First-principles data

La2Ir3PtSn4 (P-4m2), neutral vacant Sn site (site 2 of 3), 30-atom host supercell; r2SCAN meta-GGA; mean outward shift of the defect site's first shell of neighbours -0.026 Å; largest shift of a host atom 0.179 Å
Ru5Ni6Co (Immm); vdW-DF2 (remark: doubtful: it includes the strain energy of another functional's geometry); energy of formation 0.20 eV per atom